Computed values

We ran HISS+SOC on Nb2Pt (I4/mcm, #140) and found that its density of states within about 0.2 eV of the Fermi energy is 0.545 states/eV per atom.